Simulation summary

AlAs by HSE06 => d_As–Al (4 nearest Al) 2.46 Å, k_stretch(As–Al) for the 4 nearest Al atoms 5.9 eV/Å²